Calculated properties

When PdSnI6 [R3] is calculated with HSE06, the computed electronic band gap is 0.34 eV.